Simulation summary

DD-PBE0 on HSE06 geometries gives a gallium–hydrogen defect pair (Ga_Si–H_i) in alpha-quartz SiO2 (charge +1, spin 1/2, about C1 symmetry, nucleus: Si with 4 O at 1.60 to 1.64 Å, 3.86 Å from the atom with the most spin) (remark: HSE06, which gave the structure, may spread the hole too far; the isotropic part lacks core polarization) an isotropic hyperfine interaction with the ²⁹Si nucleus of 1.81 MHz and a ²⁹Si dipolar hyperfine coupling T (A∥ = a_iso + 2T) of -0.41 MHz.